| Crystal | Space group | Theory | Calculated bandgap energy [eV] |
|---|---|---|---|
| SrCu₅ | F-43m, No. 216 | WC | 0.00 |
| CdPb₃S₃Se | R3m, No. 160 | BEEF-vdW | 0.85 |